Crystal, Space group, Case, Functional, Remark, Result
tetragonal ScCuOS, "P4/nmm, No. 129", -, DFT (LDA), doubtful: it includes the strain energy of another functional's geometry, ΔHf -2.13 eV atom⁻¹
monoclinic GaAlB₂Sb₄, "Cm, No. 8", -, TPSSh, -, computed electronic band gap 0.62 eV
tetragonal TlInCd₂F₄Cl₂, "I4mm, No. 107", at 1 GPa, DFT-PBEsol, -, atomic volume 20.3 Å³/atom
tetragonal Co₂TaSi₂, "I4/mmm, No. 139", -, DFT (r2SCAN), without LO-TO splitting, highest-frequency Γ mode without LO–TO splitting 579 cm^-1
Ta3W2Co, P4/mmm, -, hybrid DFT (HSE06), -, computed electronic band gap 0.00 eV
tetragonal NaRbSeO₄, "I4̄, No. 82", -, DFT (r2SCAN), -, atomic volume 21.7 Å³/atom
monoclinic RhPt₂Cd, "C2/m, No. 12", -, r2SCAN+rVV10+SOC, -, density of states within about 0.4 eV of the Fermi energy 0.784 states/eV per atom
monoclinic Li₂HgGeS₂Se₂, "C2, No. 5", -, DFT (r2SCAN), without LO-TO splitting, highest-frequency Γ mode without LO–TO splitting 386 cm^-1
VTe2, R3m, on the lattice of TaTe2, mBEEF, -, density of states within about 0.2 eV of the Fermi energy 0.248 states/eV per atom; average band velocity magnitude at EF 1.826 10⁵ m/s; DOS spin polarization near EF 85.61 %; maximum site-projected spin moment 1.468 μB
orthorhombic La₄O₄TeS, "Cmmm, No. 65", -, SevenNet-0 (machine-learned potential), without LO-TO splitting, highest-frequency Γ mode without LO–TO splitting 483 cm^-1
rhombohedral Al₅P₂AsSb₂, "R3m, No. 160", -, DFT (r2SCAN), -, lowest q = 0 optical phonon frequency ν_opt (minus sign if imaginary) 44.45 cm^-1; mean phonon thermal conductivity κph at a temperature of 300 K 30.55 W/m-K; phonon thermal conductivity κph in the plane normal to c at 300 K 37.39 W/m-K; Tr(κL)/3 at 300 K with zero isotopic mass variance 31.01 W/m-K
triclinic CoPt₂Pd, "P1̄, No. 2", -, hybrid DFT (HSE06), -, magnetization M 0.81 μ_B/atom
Ir3Si, P4/mmm, -, hybrid DFT (HSE06), -, compression modulus 330 GPa
NbMoGe2, Imm2, -, PET-OMat-S (machine-learned potential), -, lowest q = 0 optical phonon frequency ν_opt (minus sign if imaginary) 110.0 cm^-1
monoclinic Au₁₀ZnAg, "C2/m, No. 12", -, DFT (r2SCAN), -, "crystallographic density Dx 17.22 g cm⁻³; average nearest-neighbour interatomic distance 2.836 Å; cell parameter a 8.183 Å; unit cell dimension b 8.324 Å; unit-cell edge length c 6.393 Å; ∠(a, c) of the conventional cell 108.3 deg"
Lu2Sn2O7, Fd-3m, -, hybrid DFT (HSE06), -, computed direct band gap 4.420 eV
tetragonal MnCoSi₄, "P4/mmm, No. 123", fixed MnOsSi₄ cell, DFT (r2SCAN), -, density of states within about 0.2 eV of the Fermi energy 0.627 states/eV per atom
monoclinic Mg₂Zn₃Se₃S₂, "Cm, No. 8", -, DFT (r2SCAN), -, direction-averaged optical dielectric constant 5.142; isotropically averaged refractive index n(λ → ∞) 2.268
hexagonal BaGeSb, "P6̄m2, No. 187", -, DFT (r2SCAN), -, "Drude ħω_p (rms average over x, y and z) 4.430 eV; intraband plasma frequency ωp (E ∥ ab) 4.837 eV; bare c-axis plasma frequency ωp,c 3.475 eV; direction-averaged ρλ 20.41 10⁻¹⁶ Ω m²; basal-plane ρλ 17.81 10⁻¹⁶ Ω m²; product of resistivity and electron mean free path along the c direction 28.84 10⁻¹⁶ Ω m²"
VNb4N5, P-6m2, -, DFT-PBEsol, -, computed electronic band gap 0.00 eV
tetragonal Ta₂Si, "I4/mcm, No. 140", (001) in-plane biaxial strain of +1.5%, hybrid DFT (HSE06), without LO-TO splitting, highest-frequency Γ mode without LO–TO splitting 454 cm^-1
orthorhombic IrB, "Pnma, No. 62", -, HSEsol, -, density of states within about 0.2 eV of the Fermi energy 0.066 states/eV per atom; relative energy E_rel (reference: P4/nmm structure) -37.16 meV per atom
Cs2AgAuTiS4, C222, -, TASK, -, harmonic average of the effective mass of holes over crystal directions 0.771 m₀
cubic TaPt₃, "Pm3̄m, No. 221", fixed TaRu₃ cell, DFT-PBEsol, -, EPC constant λ 0.757; mean free path of electrons at 300 K 2.301 nm